With HSE06@PBE, we obtain for the monoclinic SnGe3Se2Te2(010) surface in Cm (film thickness 10.3 Å) an ionization potential (IP) of 4.8 eV.